C22H20Br2N4O6S2 [P-1]; r2SCAN+rVV10; formation energy -0.1 eV/atom
Li4PaHf3S8 [R-3m]; r²SCAN; formation energy -1.7 eV/atom